Calculated properties

PBEsol predicts that GePtO4 (P2/m) has a hole eff. mass (directional harmonic avg.) of 1.586 m0, a GH of 113.0 GPa, a VRH Young's modulus of 291.1 GPa, a νH of 0.288 and a polycrystalline P-wave velocity of 6.468 km s⁻¹.
HSE06 gives Sb1 Si1 V1 (P4/nmm) (remark: doubtful: it includes the strain energy of another functional's geometry) an E_f of -0.38 eV/atom.